crystal; space group; system; functional; result
cubic NaCdP; F-43m, cubic; -; PBEsol; "lowest optical phonon at the zone centre (negative if imaginary) 161.2 cm⁻¹; mean lattice thermal conductivity at 300 K 3.419 W/(m K); mean lattice thermal conductivity at 300 K with a single isotope of each element 3.452 W/(m K)"
ScHfRuPt; F-43m; -; MACE-MPA-0 (machine-learned potential); lowest optical phonon at the zone centre (negative if imaginary) 120.2 cm⁻¹
HfV3P2; I4mm; +0.75% biaxial strain in the (110) plane; PBEsol; lowest optical phonon at the zone centre (negative if imaginary) 121.8 cm⁻¹
rhombohedral RbLi2As; R3m, rhombohedral; -; PET-OMat-S (machine-learned potential); "lowest optical phonon at the zone centre (negative if imaginary) 35.82 cm⁻¹; mean lattice thermal conductivity at 300 K 1.455 W/(m K); lattice thermal conductivity across the c axis at 300 K 1.806 W/(m K); lattice thermal conductivity along the c axis at 300 K 0.753 W/(m K); mean lattice thermal conductivity at 300 K with a single isotope of each element 1.472 W/(m K)"
tetragonal Ta2Zr2Ru; I4/mmm, tetragonal; -; PBEsol; lowest optical phonon at the zone centre (negative if imaginary) 84.58 cm⁻¹
tetragonal TmAgSe2; P-42_1m, tetragonal; -; MACE-MPA-0 (machine-learned potential); lowest optical phonon at the zone centre (negative if imaginary) 39.76 cm⁻¹
Pt2AuAl; P4/mmm; on the lattice of Pt2CuAl; PBEsol; lowest optical phonon at the zone centre (negative if imaginary) 103.7 cm⁻¹
rhombohedral Sr2PdAg; R3m, rhombohedral; -; PET-MAD-S 1.6 (machine-learned potential); lowest optical phonon at the zone centre (negative if imaginary) 66.93 cm⁻¹
rhombohedral ZnLa2VO6; R-3, rhombohedral; -; PBEsol; lowest optical phonon at the zone centre (negative if imaginary) 22.26 cm⁻¹
tetragonal TaZnGaAl; I-4m2, tetragonal; -; MACE-MPA-0 (machine-learned potential); lowest optical phonon at the zone centre (negative if imaginary) 116.4 cm⁻¹
tetragonal NbAu4; I4/m, tetragonal; -1.6% uniaxial strain along [001]; PBEsol; lowest optical phonon at the zone centre (negative if imaginary) 81.14 cm⁻¹
BaIr2Cu; R3m; -3.6% biaxial strain in the (0001) plane, other dimensions held; r2SCAN; lowest optical phonon at the zone centre (negative if imaginary) 60.68 cm⁻¹
In2Ga2AsP2Sb; P2; -2% biaxial strain in the (100) plane; r2SCAN; lowest optical phonon at the zone centre (negative if imaginary) 56.09 cm⁻¹
rhombohedral CaMgBiBr; R-3m, rhombohedral; -; HSE06+D3; lowest optical phonon at the zone centre (negative if imaginary) 39.12 cm⁻¹
tetragonal Cs2CaCl2I2; I4/mmm, tetragonal; -; MACE-MPA-0 (machine-learned potential); lowest optical phonon at the zone centre (negative if imaginary) 27.29 cm⁻¹
trigonal Cd2Zn2S3Te; P3m1, trigonal; on the lattice of Mg2Zn2S3Te; r2SCAN; lowest optical phonon at the zone centre (negative if imaginary) 22.01 cm⁻¹
Co2Ga3; P-3m1; -; HSE06; lowest optical phonon at the zone centre (negative if imaginary) 144.3 cm⁻¹
tetragonal LuPd2Ag; P4/mmm, tetragonal; on the lattice of ScPd2Ag; PBEsol; lowest optical phonon at the zone centre (negative if imaginary) 124.6 cm⁻¹
cubic Ta2CrFe; Fm-3m, cubic; +2% biaxial strain in the (001) plane; r2SCAN; lowest optical phonon at the zone centre (negative if imaginary) 158.5 cm⁻¹
orthorhombic Cd2ThS4; Cmmm, orthorhombic; on the lattice of Ca2ThS4; r2SCAN; lowest optical phonon at the zone centre (negative if imaginary) -115.3 cm⁻¹
BeZnSe2; I-42d; -; r2SCAN; "lowest optical phonon at the zone centre (negative if imaginary) 90.43 cm⁻¹; mean lattice thermal conductivity at 300 K 16.95 W/(m K); lattice thermal conductivity across the c axis at 300 K 17.00 W/(m K); lattice thermal conductivity along the c axis at 300 K 16.84 W/(m K); mean lattice thermal conductivity at 300 K with a single isotope of each element 18.15 W/(m K)"
rhombohedral NaRhTe2; R-3m, rhombohedral; -; r2SCAN; lowest optical phonon at the zone centre (negative if imaginary) 96.54 cm⁻¹
hexagonal FeGa2Si; P6_3/mmc, hexagonal; -1.2% biaxial strain in the (0001) plane; r2SCAN; lowest optical phonon at the zone centre (negative if imaginary) 105.4 cm⁻¹
orthorhombic Ba4SeTe3; Pmmm, orthorhombic; -2.4% biaxial strain in the (001) plane, other dimensions held; r2SCAN; "lowest optical phonon at the zone centre (negative if imaginary) 40.36 cm⁻¹; mean electronic relative permittivity 5.357; long-wavelength refractive index (mean over directions) 2.314"